Simulation summary

r2SCAN+rVV10 shifted to the HSE06 gap predicts that Y2AgAuS4 (space group No. 187) has a direct absorption onset at α = 1 μm⁻¹ of 3.65 eV, a computed offset of the absorption onset above the band gap of 0.84 eV, a direct absorption onset at α = 10 μm⁻¹ of 3.73 eV, a direct absorption coefficient at 589 nm of 0.00 per μm and an ideal solar cell efficiency for a 0.5 μm thick absorber with direct absorption only of 0.7 %.
DFT-r2SCAN gives MnNiPt6 (space group No. 123) a density of states at the Fermi level of 0.91 per eV per atom.
DFT-r2SCAN predicts that HfTiMn (space group No. 74) has a computed band-gap energy (incl. SOC) of 0.00 eV.
DFT-r2SCAN gives Cr4Mn5Al (space group No. 123) a formation energy of 0.0 eV atom⁻¹.
r2SCAN shifted to the HSE06 gap gives silver hexafluorophosphate (space group No. 148) a direct absorption onset at α = 1 μm⁻¹ of 6.60 eV, a computed offset of the absorption onset above the band gap of 0.93 eV, a direct absorption onset at α = 10 μm⁻¹ of 9.26 eV, a direct absorption coefficient at 589 nm of 0.00 per μm and an ideal solar cell efficiency for a 0.5 μm thick absorber with direct absorption only of 0.0 %.
DFT-r2SCAN gives Na2CuAsS4 (space group No. 82) an energy above the convex hull of 28 meV atom⁻¹, a cohesive energy per atom of 3.28 eV atom⁻¹ and a theoretical density of 2.93 g/cm3.
DFT-r2SCAN gives AgAsS2 (space group C2/c) a K/G of 2.29, a longitudinal wave speed cL of 2.86 km s⁻¹, a speed of sound (transverse waves) of 1.50 km s⁻¹, an average acoustic velocity of 1.68 km s⁻¹, a θD of 176 K and a theoretical minimum κL of 0.41 W/mK.
DFT-r2SCAN predicts that Ba2Ni3Si5 (space group No. 72) has an unscreened plasma frequency of 2.22 eV, an rms Fermi velocity ⟨v_F²⟩^(1/2) of 3.02 ×10⁵ m/s, an electrical resistivity times electron MFP of 33.6 ×10⁻¹⁶ Ω m², a lowest Drude plasma frequency of 0.76 eV, a highest plasma frequency ωp in any direction of 3.10 eV and a figure of merit ρλ along the optimal transport axis of 17.5 ×10⁻¹⁶ Ω m².